DFT results

surface reaction MoF6(ads) + B(ads) → MoF5(ads) + BF(ads) on Mo(110) by harmonic transition-state theory on RPBE//rev-vdW-DF2 (remark: an adsorbed state has a lower form, perhaps behind a barrier; further bonds break past the saddle) → log10 of the forward rate constant in s⁻¹ at 200 °C, per site at unit coverages 6.9, log10 of the forward rate constant in s⁻¹ at 300 °C, per site at unit coverages 8.1, log10 of the forward rate constant in s⁻¹ at 400 °C, per site at unit coverages 8.9
the reaction cyclo[CCH2CH2CH(O)CHCH2CH2CH]* + O* → cyclo[CCH(O)CH2CH2CCHCH2CH2]* + OH* on Rh(111) by harmonic transition-state theory on r2SCAN+rVV10//rev-vdW-DF2 (remark: the same calculation in rev-vdW-DF2 missed its lab check on barriers; the slab's lower magnetic state isn't used) → log10 of the forward rate constant in s⁻¹ at 200 °C, per site at unit coverages 1.5, log10 of the forward rate constant in s⁻¹ at 300 °C, per site at unit coverages 3.6, log10 of the forward rate constant in s⁻¹ at 400 °C, per site at unit coverages 5.1, log10 of the site-normalized backward rate constant in s⁻¹ at unit coverages, 300 °C 1.7
reaction NH2* + NH* → NH3* + N* on N-terminated ε-TaN(10-11) by harmonic transition-state theory on rev-vdW-DF2 (remark: this method missed its lab check on barriers) → log10 of the forward rate constant in s⁻¹ at 200 °C, per site at unit coverages -1.2, log10 of the forward rate constant in s⁻¹ at 300 °C, per site at unit coverages 1.3, log10 of the forward rate constant in s⁻¹ at 400 °C, per site at unit coverages 3.1, log10 of the site-normalized backward rate constant in s⁻¹ at unit coverages, 300 °C 11.1
reaction MoOCl4* + SiCl3* → MoOCl3* + SiCl4* on Si-terminated hexagonal MoSi2(10-11) by harmonic transition-state theory on r2SCAN+rVV10//rev-vdW-DF2 (remark: the same calculation in rev-vdW-DF2 missed its lab check on barriers; further bonds break past the saddle) → log10 of the forward rate constant in s⁻¹ at 200 °C, per site at unit coverages 2.0, log10 of the forward rate constant in s⁻¹ at 300 °C, per site at unit coverages 4.0, log10 of the forward rate constant in s⁻¹ at 400 °C, per site at unit coverages 5.4, log10 of the site-normalized backward rate constant in s⁻¹ at unit coverages, 300 °C 4.7
elementary step cyclo[C(CH2CH3)(SiH2)CHCHCHCH]* → cyclo[C(CH2CH3)(SiH)CHCHCHCH]* + H* over Si-terminated IrSi(011) (lattice parameters b < a < c) by harmonic transition-state theory on RPBE//rev-vdW-DF2 (remark: the saddle has no imaginary mode on a rigid slab) → log10 of the forward rate constant in s⁻¹ at 200 °C 12.6, log10 of the forward rate constant in s⁻¹ at 300 °C 12.6, log10 of the forward rate constant in s⁻¹ at 400 °C 12.7, log10 of the site-normalized backward rate constant in s⁻¹ at unit coverages, 300 °C 11.7
the reaction C6H6* → cyclo[CCHCHCHCHCH]* + H* on Si-terminated C54-TiSi2(111) by harmonic transition-state theory on RPBE//rev-vdW-DF2 (remark: the reactant is unbound in this method, so this means little) → log10 of the forward rate constant in s⁻¹ at 200 °C 0.3, log10 of the forward rate constant in s⁻¹ at 300 °C 2.3, log10 of the forward rate constant in s⁻¹ at 400 °C 3.8
CH3C(ads) → CH3(ads) + C(ads) on mixed-terminated (Co/Si) CoSi(100) by harmonic transition-state theory on optB88-vdW//rev-vdW-DF2 (remark: the same calculation in rev-vdW-DF2 missed its lab check on barriers) → log10 of the forward rate constant in s⁻¹ at 200 °C -8.5, log10 of the forward rate constant in s⁻¹ at 300 °C -4.7, log10 of the forward rate constant in s⁻¹ at 400 °C -2.0
cyclo[CH(SiCl3)CHCHCHCH](a) → cyclo[CH(SiCl2)CHCHCHCH](a) + Cl(a) step on a NiSi2(111) slab with Si termination by harmonic transition-state theory on RPBE//rev-vdW-DF2 → log10 of the forward rate constant in s⁻¹ at 200 °C -5.1, log10 of the forward rate constant in s⁻¹ at 300 °C -2.0, log10 of the forward rate constant in s⁻¹ at 400 °C 0.2, log10 of the site-normalized backward rate constant in s⁻¹ at unit coverages, 300 °C -6.1, log10 of the reactive uptake coefficient per gas-surface collision at T = 300 °C -20.0
the reaction SiClCH3* → CH3* + SiCl* on Si-terminated ZrSi2(021) (axes c < a < b) by harmonic transition-state theory on rev-vdW-DF2 (remark: this method missed its lab check on barriers) → log10 of the forward rate constant in s⁻¹ at 200 °C -1.7, log10 of the forward rate constant in s⁻¹ at 300 °C 0.8, log10 of the forward rate constant in s⁻¹ at 400 °C 2.5, log10 of the site-normalized backward rate constant in s⁻¹ at unit coverages, 300 °C -4.1
the reaction RuOF4* + Si* → RuOF3* + SiF* on Ru(0001) by harmonic transition-state theory on r2SCAN+rVV10//rev-vdW-DF2 (remark: the same calculation in rev-vdW-DF2 missed its lab check on barriers) → log10 of the forward rate constant in s⁻¹ at 200 °C, per site at unit coverages 7.7, log10 of the forward rate constant in s⁻¹ at 300 °C, per site at unit coverages 8.7, log10 of the forward rate constant in s⁻¹ at 400 °C, per site at unit coverages 9.4, log10 of the site-normalized backward rate constant in s⁻¹ at unit coverages, 300 °C -6.8
the reaction CH2CH* → CH2C* + H* on Cu(111) by harmonic transition-state theory on optB88-vdW//rev-vdW-DF2 (remark: the same calculation in rev-vdW-DF2 missed its lab check on barriers) → log10 of the forward rate constant in s⁻¹ at 200 °C 3.6, log10 of the forward rate constant in s⁻¹ at 300 °C 5.3, log10 of the forward rate constant in s⁻¹ at 400 °C 6.4, log10 of the site-normalized backward rate constant in s⁻¹ at unit coverages, 300 °C 7.2
BHOC(CH3)(CHC(CH3)(O))* → BOC(CH3)(CHC(CH3)(O))* + H* on Co(0001) by harmonic transition-state theory on optB88-vdW//rev-vdW-DF2 (remark: the same calculation in rev-vdW-DF2 missed its lab check on barriers) → log10 of the forward rate constant in s⁻¹ at 200 °C 10.7, log10 of the forward rate constant in s⁻¹ at 300 °C 11.2, log10 of the forward rate constant in s⁻¹ at 400 °C 11.6, log10 of the site-normalized backward rate constant in s⁻¹ at unit coverages, 300 °C 11.1
the reaction AlH2(N(CH3)3)* → AlH(N(CH3)3)* + H* on Al-terminated Al3Ta(110) by harmonic transition-state theory on optB88-vdW//rev-vdW-DF2 (remark: the same calculation in rev-vdW-DF2 missed its lab check on barriers; the saddle is mainly another motion than the bond's breaking) → log10 of the forward rate constant in s⁻¹ at 200 °C 6.8, log10 of the forward rate constant in s⁻¹ at 300 °C 8.0, log10 of the forward rate constant in s⁻¹ at 400 °C 8.9
elementary step CH2N(C)CH2* → CH2NC* + CH2* on Ni-terminated δ-phase Ni2Si(100) (b < a < c setting) by harmonic transition-state theory on optB88-vdW//rev-vdW-DF2 (remark: the same calculation in rev-vdW-DF2 missed its lab check on barriers) → log10 of the forward rate constant in s⁻¹ at 200 °C 2.5, log10 of the forward rate constant in s⁻¹ at 300 °C 4.5, log10 of the forward rate constant in s⁻¹ at 400 °C 6.0, log10 of the site-normalized backward rate constant in s⁻¹ at unit coverages, 300 °C -0.6
the reaction star-C4* → CCC* + C* on Si-terminated tetragonal WSi2(112), star-C4: three bare carbon atoms around a fourth by harmonic transition-state theory on optB88-vdW//rev-vdW-DF2 (remark: the same calculation in rev-vdW-DF2 missed its lab check on barriers; the surface itself rearranges) → log10 of the forward rate constant in s⁻¹ at 200 °C 6.1, log10 of the forward rate constant in s⁻¹ at 300 °C 7.5, log10 of the forward rate constant in s⁻¹ at 400 °C 8.4, log10 of the site-normalized backward rate constant in s⁻¹ at unit coverages, 300 °C 2.7
the reaction Mo(NH)Br4* → Mo(NH)Br3* + Br* on Mo/N-terminated β-Mo2N(001) by harmonic transition-state theory on r2SCAN+rVV10//rev-vdW-DF2 (remark: the same calculation in rev-vdW-DF2 missed its lab check on barriers) → log10 of the forward rate constant in s⁻¹ at 200 °C 9.6, log10 of the forward rate constant in s⁻¹ at 300 °C 10.2, log10 of the forward rate constant in s⁻¹ at 400 °C 10.5